DFT results

## W7Ni6 [R-3m], (10-11) surface plane, 4.1 Å film
vdW-DF3-opt1 results
density of electronic states g(E) within roughly 0.2 eV on either side of the Fermi level: 1.207 states/eV per atom

## Sc3PtGa2Al3 [P-62m], (10-10) surface plane, 5.8 Å film
DFT-HSE06 results
density of electronic states g(E) within roughly 0.2 eV on either side of the Fermi level: 0.949 states/eV per atom

## Ca2Au2Zn [P4/mbm]
DFT (LDA) results
density of electronic states g(E) within roughly 0.2 eV on either side of the Fermi level: 0.542 states/eV per atom

## Sc3Ru2NiSn3 [P-62m], (10-10) surface, 12.8 Å film
DFT-PBEsol results
density of electronic states g(E) within roughly 0.2 eV on either side of the Fermi level: 0.821 states/eV per atom